DFT results

An In atom (neighbours O at 2.05, 2.08, 2.13, 2.20 and 2.26 Å; nearest metal Zn at 3.10 Å; 2.15 Å from the defect) at an O vacancy (charge +2; the missing O was bonded to 2 In, 1 Ga and 1 Zn; nearest metals Ga at 2.0 Å, Zn at 2.0 Å, In at 2.2 Å, In at 2.7 Å and In at 2.8 Å) in InGaZnO₄ (amorphous, low density, 5.53 g/cm³) was studied in HSE06 ΔSCF on r²SCAN geometries (remark: not checked against measurements; a learned potential made the glass; without the cell's charged background, about 0.2 eV higher per unit of positive charge), where its In 3d core-level binding energy shift relative to the In average in the defect-free film equals 0.64 eV.